Co2Ga2Sn (P-3m1)
functional: r²SCAN
remark: With all its spins parallel, the crystal lies 4.9 meV per spin above this order in r2SCAN, which is far less than in the model. So its spins don't follow the model, and none of these values can be relied on
mean combined spin moment of each Co atom and the polarization it induces: 0.56 μB